{"compound": "Si–N bond cleavage in the silicon nitride cluster model Si(NHSiH3)2F-NHSiH3 by HF with acetic acid in aqueous solution", "system": "extra explicit H2O: 3, etchant: 1 mol/L, preassociated, mechanism: associative", "method": "ωB97M-V/SMD//B3LYP-D4", "remark": "this method missed its lab check", "electronic energy of TS3 (Si-N bond cleavage) relative to the separated reactants [kJ mol⁻¹]": -57.8, "electronic energy of the exit-channel complex relative to the separated-reactant asymptote [kJ mol⁻¹]": -108.5}
{"compound": "breaking of the Sn-O bond in a cluster model of SnO2, Sn(OH)3-OSn(OH)3, on reaction with F⁻ in the aqueous phase", "system": "6 additional explicit waters, etchant concentration 1 mol/L, via initial coordination of the entering group to the metal", "method": "ωB97M-V/SMD//B3LYP-D4", "remark": "this method missed its lab check; no saddle was found, so a constrained structure stands in for it; includes the metal's uptake of water; the metal may hold too few waters; forms with a further bridge, which can be much lower, were left out", "electronic energy of TS3 (Sn-O bond cleavage) relative to the separated reactants [kJ mol⁻¹]": -138.5}
{"compound": "Si–N bond cleavage in the silicon oxynitride cluster model Si(NHSiH3)(OSiH3)(OH)-NHSiH3 by HF2⁻ in aqueous solution", "system": "3 additional explicit H₂O, etchant at 1 mol L⁻¹, associative reaction path", "method": "ωB97M-V/SMD//B3LYP-D4", "remark": "this method missed its lab check", "electronic energy of TS3 (Si-N bond cleavage) relative to the separated reactants [kJ mol⁻¹]": -69.1, "electronic energy of the exit-channel complex relative to the separated-reactant asymptote [kJ mol⁻¹]": -110.1}
{"compound": "aqueous cleavage of the Si-N bond of Si(NH2)2-NH in the ring Si(NH2)2NH(SiH2NH)2 (a cluster model of silicon nitride) by F⁻", "system": "3 additional explicit H₂O, etchant at 1 mol L⁻¹, associative reaction path", "method": "ωB97M-V/SMD//B3LYP-D4", "remark": "this method missed its lab check", "electronic energy of TS3 (Si-N bond cleavage) relative to the separated reactants [kJ mol⁻¹]": -2.0, "electronic energy of the exit-channel complex relative to the separated-reactant asymptote [kJ mol⁻¹]": -71.9}
{"compound": "the aqueous cleavage of the Si-O bond of Si(OPO(OH)2)(OSiH3)2-OSiH3 (a cluster model of SiO2) by water (helped by H3PO4)", "system": "3 further explicit waters, etchant at 1 mol/L, associative path", "method": "ωB97M-V/SMD//B3LYP-D4", "remark": "this method missed its lab check", "electronic energy of TS3 (Si-O bond cleavage) relative to the separated reactants [kJ mol⁻¹]": -34.9, "electronic energy of the exit-channel complex relative to the separated-reactant asymptote [kJ mol⁻¹]": -53.2}
{"compound": "aqueous Si-N acid hydrolysis of SiF3-NH2 (SiN cluster model) with H3O⁺", "system": "3 additional explicit H₂O, etchant at 1 mol L⁻¹, associative reaction path", "method": "ωB97M-V/SMD//B3LYP-D4", "remark": "this method missed its lab check; a structure keeps a stray imaginary mode; probably too high, as the hydronium must stay beside the bond", "third-step (H transfer) transition-state electronic energy relative to the reactants at infinite separation [kJ mol⁻¹]": -76.2}
{"compound": "aqueous Si-O scission with the H3PO4/H3O⁺ pair as the etchant (SiF3-OSi(OH)3 cluster for SiO2)", "system": "extra explicit H2O: 3, etchant: 1 mol/L, preassociated, mechanism: associative", "method": "ωB97M-V/SMD//B3LYP-D4", "remark": "this method missed its lab check; a structure keeps a stray imaginary mode; the vibrations don't confirm a saddle", "third-step (H transfer) transition-state electronic energy relative to the reactants at infinite separation [kJ mol⁻¹]": -35.7}
{"compound": "aqueous cleavage of the Zn-O bond of Zn(OH)(H2O)2-OIn(OH)2(H2O) (a cluster model of an oxide of In, Ga, Zn or Sn, such as IGZO or ITO) by oxalic acid", "system": "3 additional explicit waters, etchant concentration 1 mol/L, via initial coordination of the entering group to the metal", "method": "ωB97M-V/SMD//B3LYP-D4", "remark": "this method missed its lab check; no saddle was found, so a constrained structure stands in for it; includes the metal's uptake of water; the metal may hold too few waters; forms with a further bridge, which can be much lower, were left out", "electronic energy of TS3 (Zn-O bond cleavage) relative to the separated reactants [kJ mol⁻¹]": -136.2}